Simulation summary

Si(001)-(2×1)-H surface with SB steps (rebonded), reaction SiH4(g) + H* → SiH3* + H2(g) (exchange with a surface group; the molecule's Si atom gives one of its own H atoms to the leaving group, and takes the surface's) at a surface Si atom that is rebonded to a step, periodic surface cell, 4.73 nm² | ωB97M-V//r²SCAN+rVV10 (remark: not checked against measurements) | transition-state energy relative to the adsorbed state: 2.42 eV | E_TS − E(separated reactants): 2.16 eV | reverse barrier from the adsorbed products: 2.31 eV | overall energy barrier including desorption (largest rise from any state to a later one): 2.42 eV
amorphous SiO2 with 4.1 OH per nm², carrying the product of O-H* + Mo(cht)(CO)3 → O-Mo(CO)3(cht·H)*, reaction Mo(CO)3(cht·H)* + H2 → Mo(CO)2(cht·H)(H2)* + CO, simulation cell cross-section 1.45 nm² | optB88-vdW//r²SCAN+rVV10 (remark: not checked against measurements; from a constrained structure, not a true saddle; one patch of a glass that a learned potential made; the slab has a lower form) | ΔE‡ (from the adsorbed state): 1.21 eV | energy of the transition state with respect to the separated reactants: 1.02 eV